r²SCAN run on CsRhPbH6 [P3m1, no. 156] finished: density-of-states mass of conduction electrons = 2.7 m_0, effective DOS Nc (T = 300 K) = 1.1e+20 per cm³, energy separation to the next conduction band = 1.79 eV, mh = 2.8 m_0, valence-band density-of-states effective mass = 8.4 m_0, valence band effective density of states Nv at 300 K = 6.1e+20 per cm³
r²SCAN run on La3PdN [Pnma, no. 62] finished: PDOS(EF) of lanthanum 5d orbitals per eV per atom of La = 1.05, PDOS(EF) of lanthanum 4f orbitals per eV per atom of La = 0.078, PDOS(EF) of palladium 4d orbitals per eV per atom of Pd = 0.19, PDOS(EF) of nitrogen 2p orbitals per eV per atom of N = 0.070
r²SCAN+rVV10 run on C20H13ClO3 [P-1, no. 2] finished: density-of-states mass of conduction electrons = 9.8 m_0, effective DOS Nc (T = 300 K) = 7.7e+20 per cm³, energy separation to the next conduction band = 0.00 eV, mh = 14 m_0, valence-band density-of-states effective mass = 13 m_0, valence band effective density of states Nv at 300 K = 1.2e+21 per cm³
r²SCAN run on Ag6ZnF8 [R-3] finished: ab-plane hole mass = 11 m_0, hole effective mass along the c axis = 11 m_0